Calculated properties

* c-boron nitride, C$_{\mathrm{B}}$ center, T$_d$ configuration in charge state +1: r2SCAN average distance between the defect C atom and 4 neighboring N atoms 1.507 Å, net integrated spin magnetization 0 Bohr magnetons